Computed values

| crystal | system | functional | remark | result |
|---|---|---|---|---|
| bare Ru(0001) surface | reaction Ru(tmm)(CO)3 → C7H5O3Ru* + H* (by C-H scission; Ru(tmm)(CO)3 = tricarbonyl(trimethylenemethane)ruthenium) at a full inhibitor layer of C6H6 (bound by C6H6 → C6H6*; 2.5 per nm²), 1.57 nm² supercell | optB88-vdW//r2SCAN+rVV10 | not checked against measurements; includes a rearrangement of the surface; the inhibitors move aside, over an unknown barrier | ΔE_r for forming the adsorbed products from the non-interacting reactants -1.91 eV |
| bond scission in adsorbed MoO(N(CH3)2) yielding the adsorbates MoO and N(CH3)2 on the Mo(321) facet | - | rev-vdW-DF2 | this method puts whole depositions too far uphill | reaction energy for separately adsorbed reactants and products -0.47 eV |